First-principles data

* (100) Ca3PdCu surface in No. 11: r²SCAN γ_surf 0.7 J/m²
* (001) ThCr2Si2-type SrCo2Si2 surface, sites: 1: RPA, on RPBE's structures Cl adsorption energy (RPA) -2.36 eV